Compound, Case, Theory, Remark, Thermodynamically stable charge state with E_F at the valence band maximum of amorphous InGaZnO4 [e], q at E_F = E_CBM of amorphous InGaZnO4 [e]
O-deficient site (V_O) with added N close to the a-SiO2/a-InGaZnO4 interface, 0.3 Å into the amorphous SiO2 from interface 1, TASK, one site in one model; shallow levels aren't counted; includes a wider rearrangement of the stack, 3, -1
Al_Ga-F complex near the a-Al2O3/a-InGaZnO4 interface, 6.3 Å into the amorphous InGaZnO4 from interface 1, HSE, one site in one model; shallow levels aren't counted, 0.00, -1